ωB97M-V/SMD//B3LYP-D4 gives Si(NH2)2(OH)-N(SiH3)2 + HO2⁻ (O-O intact) in aqueous solution, Si-N bond cleavage (silicon nitride cluster model) (3 further explicit waters, etchant at 1 mol/L, associative path) (remark: this method missed its lab check) an electronic energy of the reactant complex relative to the separated reactants of -70.6 kJ/mol, an electronic energy of the first transition state relative to the separated reactants (Si-O forms) of -21.8 kJ/mol, an electronic energy of the first intermediate relative to the separated reactants (adduct) of -67.7 kJ/mol, an electronic energy of the second transition state relative to the separated reactants (H transfer) of -13.4 kJ/mol, an electronic energy of the second intermediate relative to the separated reactants (adduct) of -14.9 kJ/mol and an electronic energy of the third transition state relative to the separated reactants (Si-N breaks) of -8.4 kJ/mol.